DFT results

## monoclinic HfO2 (P2_1/c), S-O pair (S_O–O_i)
HSE results
remark: S_O–O_i(+6) has rearranged away from the named sites; S_O–O_i(+6) may not be converged
total magnetization for charge state q = +6: 0 μB

## monoclinic ZrO2 (P21/c), C on O's site next to a vacancy of O
HSE results
total magnetization for charge state q = 0: 0 μB
total magnetization for charge state q = -1: 1 μB
total magnetization for charge state q = -2: 0 μB

## α-quartz SiO2 (P3221), B on Si's site next to Mg on Si's site
HSE results
total magnetization for charge state q = 0: 1 μB
total magnetization for charge state q = -1: 0 μB
total magnetization for charge state q = -2: 1 μB

## corundum (Al2O3), Ga-H pair (Ga_Al–H_i)
HSE results
total magnetization for charge state q = +1: 0 μB
total magnetization for charge state q = -1: 0 μB

## 4H-SiC (P6_3mc), Ga-vacancy pair (Ga_Si–Vac_Si)
HSE results
remark: Ga_Si–v_Si(-1) can rearrange into a lower defect; Ga_Si–v_Si can rearrange into a lower defect; another spin is within 0.1 eV
total magnetization for charge state q = -1: 2 μB